HSE06 on r2SCAN geometries run on amorphous gallium-zinc oxide (5:1 Ga:Zn), O atom (bonded to 3 Ga at 1.85 to 1.89 Å), melt-quench model no. 1, without defects (remark: such values missed their lab check; a learned potential made the glass) finished: ¹⁷O QCC (C_Q) = 5.62 MHz
r²SCAN run on amorphous In-Ga-Zn oxide (In:Ga:Zn = 1:3:6), O atom (bonded to 1 Ga and 2 Zn at 1.83 to 2.07 Å), defect-free, quenched sample 4 (remark: such values missed their lab check; a learned potential made the glass) finished: ¹⁷O QCC (C_Q) = -4.04 MHz, asymmetry η_Q of the quadrupole coupling tensor = 0.88
LAK on r2SCAN geometries run on amorphous InGaZnO4 of low density (5.24 g/cm³), O atom (bonded to 2 In and 1 Ga at 1.84 to 2.10 Å), defect-free, quenched sample 6 (remark: such values missed their lab check; a learned potential made the glass) finished: ¹⁷O QCC (C_Q) = 4.82 MHz
r²SCAN run on amorphous In-Ga-Zn oxide (In:Ga:Zn = 2:1:1), O atom (bonded to 1 In and 2 Ga at 1.80 to 2.60 Å), defect-free, quenched sample 2 (remark: such values missed their lab check; a learned potential made the glass) finished: ¹⁷O QCC (C_Q) = -5.42 MHz, asymmetry η_Q of the quadrupole coupling tensor = 0.79